First-principles data

Task: estimate the PET-MAD-S 1.6 (machine-learned potential) result for monoclinic Sn3Si2Ge3 in Cm.
Answer: polycrystalline shear modulus in the Voigt-Reuss-Hill approximation 29.24 GPa, Hill-averaged Young's modulus 74.27 GPa, highest Gamma-point phonon wavenumber of the calculated cell 350.3 cm^-1, ΔH_mix relative to Sn3Ge5 (Cm) and Sn3Si5 (Cm) 1.154 meV/atom, Poisson's ratio (Hill) 0.270 and theoretical Vickers hardness (Hv, empirical model) 4.415 GPa